First-principles data

Q: What does r2SCAN give for chlorine substituting for nickel at the Σ9 (221)[1-10] symmetric tilt grain boundary in CsCl-type NiAl (substituting for Ni 1.9 Å from the boundary plane, one solute atom per 0.74 nm²) (remark: not checked against measurements)?
A: The ΔE_seg from a substitutional site in bulk NiAl (negative = attractive) is -1.21 eV.